We ran PBEsol on the (001) facet of Ag2SrTe2 [C2/c] (13.5 Å thin film) and found that its electron affinity is 3.75 eV. We ran HSE06 on the (100) facet of In2PAs [Pmn21] (10.6 Å thin film) and found that its electron affinity is 3.89 eV. When the (10-10) surface of AgCuF6 [R-3] (6.1 Å film) is calculated with HSE06, the electron affinity is 8.51 eV. When an ultrathin sheet of Sn4GeS5Se5 is calculated with HSEsol (remark: doubtful), the electron affinity is 5.52 eV. When the (10-10) facet of SrBa2S3 [P-3m1] (11.4 Å thin film) is calculated with SCAN, the electron affinity is 2.13 eV. When an ultrathin sheet of ZrHfS2Se2 [C2/m] (5 monolayers) is calculated with r2SCAN+rVV10, the electron affinity is 5.24 eV. When InSb (F-43m) is measured, the electron affinity is 4.6 eV. When the (001) facet of InSb [P42/mnm] (11.6 Å thin film) is calculated with HSE06, the electron affinity is 4.08 eV. When the (100) facet of In5Cl3I2 [C2/m] (6.3 Å thin film) is calculated with HSE03, the electron affinity is 2.74 eV. We ran BEEF-vdW on the (100) facet of Be2RaP2 [I4/mmm] (5.6 Å thin film) and found that its electron affinity is 3.94 eV. We ran PBEsol on the (100) facet of ZrRa2O4 [I4/mmm] (10.5 Å thin film) and found that its electron affinity is 1.33 eV. When the (100) facet of Pb4Se3Te [Imm2] (15.5 Å thin film) is calculated with HSE06, the electron affinity is 3.78 eV. We ran HISS+SOC on the (010) facet of CdAg2SiS3Se [Cm] (7.8 Å thin film) and found that its electron affinity is 4.04 eV. We ran HSE06 on the (010) facet of Cd3SSe2 [Cc] (12.7 Å thin film) and found that its electron affinity is 4.21 eV. We ran HSE06 on the (010) surface of BeZnTe2 [Pmc21] (7.1 Å film) and found that its electron affinity is 2.83 eV. In experiments on BaO (Fm-3m), the electron affinity is 0.6 eV (approximate, oxide cathode, photoemission and absorption thresholds). When the (11-20) facet of NiAs-type BaO (15.0 Å thin film) is calculated with r2SCAN+rVV10, the electron affinity is 0.73 eV. When the (010) facet of Bi2FeF8 [C2/m] (3.7 Å thin film) is calculated with PBEsol, the electron affinity is 3.69 eV. We ran MGGAC on the (100) facet of HgNaCsTe2 [I-4m2] (4.8 Å thin film) and found that its electron affinity is 2.55 eV. We ran HSE06 on the (110) facet of WCs2Br6 [Fm-3m] (11.2 Å thin film) (remark: doubtful) and found that its electron affinity is 4.34 eV. When the (110) surface of Cs2RbScF6 [Fm-3m] (13.2 Å film) is calculated with PBEsol, the electron affinity is 1.42 eV. We ran PBEsol on a neutral aluminum vacancy (VAl) in a sheet of AlSCl (36 atoms per supercell) (remark: doubtful) and found that its electron affinity is 7.07 eV. We ran rVV10 on an ultrathin sheet of TiS3 [Cmcm] (2 monolayers) and found that its electron affinity is 5.23 eV. We ran BEEF-vdW on the (100) facet of orthorhombic BeSiN2 [Pna21] (10.0 Å thin film) and found that its electron affinity is 3.48 eV. We ran LDA on a sheet of TeSe2 [C2/m] (3 layers) and found that its electron affinity is 4.47 eV. When a sheet of Sb2STe2 [R-3m] (1 layer) is calculated with TM, the electron affinity is 4.14 eV. When the (110) surface of Pb3SnSe4 [P4/mmm] (6.1 Å film) is calculated with HISS, the electron affinity is 2.92 eV. When the (11-20) facet of CuAcTeO6 [P312] (10.4 Å thin film) is calculated with HISS, the electron affinity is 5.68 eV. When a sheet of Ti2Pt3Se10 [C2/m] (1 layer) is calculated with rVV10, the electron affinity is 5.07 eV. We ran MS2 on the (100) surface of PbS2 [Pnnm] (10.8 Å film) and found that its electron affinity is 3.82 eV. We ran sX-LDA on the (11-20) facet of Al4ZnAs4Se [R3m] (8.0 Å thin film) and found that its electron affinity is 4.25 eV. We ran PBEsol on a film with its surfaces parallel to the (010) planes of HgCd2Te3 (~14 Å thick ({110} of the parent cubic lattice), outermost Te replaced by Se) and found that its electron affinity is 4.57 eV. When the (001) facet of LiPF6 [Fm-3m] (14.6 Å thin film) is calculated with r2SCAN, the electron affinity is 1.51 eV. We ran r2SCAN+rVV10 on the (010) facet of MnSbS2Cl [Pnma] (5.7 Å thin film) (remark: not the ground state) and found that its electron affinity is 4.61 eV.